Simulation summary

* HfO4Zr (P-4m2), Cu replacing Zr, on 1 of 4 sublattice sites: PET-OMat-S (machine-learned potential) substitution energy 11.31 eV
* PtS2Se2Sn (Pm), 2D slab, thickness of 2 layers: HSE06 (remark: doubtful) E_vac − E_VBM 6.53 eV